An In atom (neighbours O at 2.06, 2.07 and 2.07 Å; nearest metal Ga at 3.05 Å; 1.63 Å from the defect) with the most spin in its sphere at an O vacancy (charge +1; the missing O was bonded to 2 In and 1 Ga; nearest metals In at 1.6 Å, Ga at 1.9 Å, Zn at 2.5 Å, In at 2.8 Å and Ga at 3.0 Å) in low-density amorphous InGaZnO₄ (4.75 g/cm³) was studied in HSE06 on r2SCAN geometries (remark: not checked against measurements; a learned potential made the glass; this method's Ga and In couplings were 30 to 70% too small in two measured radicals; the isotropic part lacks core polarization; this form is never the stable one in HSE06), where its isotropic ¹¹⁵In hyperfine coupling equals 1972 MHz, its principal ¹¹⁵In hyperfine value (smallest in size) equals 1874 MHz, its principal ¹¹⁵In hyperfine value (middle in size) equals 1881 MHz and its principal ¹¹⁵In hyperfine value (largest in size) equals 2161 MHz.